First-principles data

Calculations on a single Mg adatom at a close-packed step of Pt(100) with RPBE yield a step-foot site energy referenced to the terrace of -0.291 eV.
With GGA-PBEsol, we obtain for a single Ir atom adsorbed at an A-type, square-microfaceted step of Ag(111) (remark: the adatom is metastable, as it's lower once it enters or rearranges the surface) a step-foot site energy referenced to the terrace of -1.242 eV.